Computed values

When the point defect Ga_Si in 3C-silicon carbide (1×10²⁰ cm⁻³ of defects in the -1 charge state, neglecting phonon-carrier scattering) is calculated with HSE06 (partly with r²SCAN force constants) + T-matrix and Boltzmann transport (remark: the same calculation in r2SCAN missed its lab check on dopants that give free carriers; may not be converged in the phonon mesh), the lattice thermal conductivity at 300 K with defect scattering from the mass difference only is 285 W/m-K.